CO-precovered Ru(0001) (9.8 CO per nm²) with adsorbed CH3O, slab area 1.02 × 10⁻¹⁴ cm² per cell; rev-vdW-DF2; minimum adsorbate–surface O–Ru distance: 2.16 angstrom; maximum C–H bond distance in the adsorbate: 1.10 angstrom; d(C–O) in the adsorbate: 1.46 angstrom